Calculations on antipolar orthorhombic (Pbca) Hf0.5Zr0.5O2 with Sc on 6.25% of the cation sites and compensating vacancies on 1.56% of the O sites (clamped to the polar phase's (111) plane at -3% biaxial strain, in its own lowest orientation, one quasi-random Hf15Zr15Sc2O63 cell) with r2SCAN+rVV10 yield a Sc effective coordination number of 6.3, an average bond distance of Sc to its bonded neighbors of 2.112 angstrom, a Hf effective coordination number of 6.7, an average bond distance of Hf to its bonded neighbors of 2.110 angstrom, a Zr effective coordination number of 6.7 and an average bond distance of Zr to its bonded neighbors of 2.122 angstrom.
With r2SCAN+rVV10, we obtain for antipolar orthorhombic (Pbca) ZrO2 with Sc on 6.25% of the cation sites and compensating vacancies on 1.56% of the O sites (stress-free, one quasi-random Zr30Sc2O63 cell) a Sc effective coordination number of 6.3, an average bond distance of Sc to its bonded neighbors of 2.143 angstrom, a Zr effective coordination number of 6.8, an average bond distance of Zr to its bonded neighbors of 2.146 angstrom, an O effective coordination number of 3.4 and an average bond distance of O to its bonded neighbors of 2.144 angstrom.
With r2SCAN+rVV10, we obtain for polar orthorhombic (Pca2_1) Hf0.5Zr0.5O2, La on 6.25% of cation sites, Sc on 6.25% of cation sites, compensating O vacancies on 3.12% of O sites (fully relaxed Hf14Zr14La2Sc2O62 supercell, one special quasi-random structure) (remark: the polar phase is strongly distorted) a Sc effective coordination number of 6.4, an average bond distance of Sc to its bonded neighbors of 2.154 angstrom, an O effective coordination number of 3.3 and an average bond distance of O to its bonded neighbors of 2.144 angstrom.
With r2SCAN+rVV10, we obtain for polar orthorhombic (Pca2_1) Hf0.5Zr0.5O2, Ga on 3.12% of cation sites, Sc on 3.12% of cation sites, compensating O vacancies on 1.56% of O sites (fully relaxed Hf15Zr15GaScO63 supercell, one special quasi-random structure) a Sc effective coordination number of 6.5, an average bond distance of Sc to its bonded neighbors of 2.143 angstrom, an O effective coordination number of 3.4 and an average bond distance of O to its bonded neighbors of 2.128 angstrom.